| crystal | symmetry | method | result |
|---|---|---|---|
| tetragonal MgHfBi | P4/nmm, No. 129 | GGA-PBEsol | mean density of states in a window of roughly ±0.2 eV centred on EF 0.308 states/eV per atom; Voigt–Reuss–Hill shear modulus 35.67 GPa; Hill Young's modulus EH 91.54 GPa; second-order elastic constant C11 114.0 GPa; second-order elastic constant C12 58.10 GPa; second-order elastic constant C13 37.66 GPa |
| Ti3Ga | I4/mmm | WC | mean density of states in a window of roughly ±0.2 eV centred on EF 0.956 states/eV per atom; Fermi velocity averaged over the Fermi surface 2.529 10⁵ m/s |
| tetragonal CaAu4Hg2 | I4/mmm, No. 139 | PET-OMAD-S (machine-learned potential) | second-order elastic constant C44 6.93 GPa; Poisson's ratio from the Hill-averaged bulk and shear moduli 0.419; longitudinal wave velocity of the polycrystalline aggregate 2.852 km s⁻¹; aggregate shear-wave velocity VS 1.064 km s⁻¹; Debye temperature ΘD from the average sound velocity 132.3 K |
| rhombohedral Ag6Co | R-3, No. 148 | r²SCAN | E_form 0.2 eV/atom |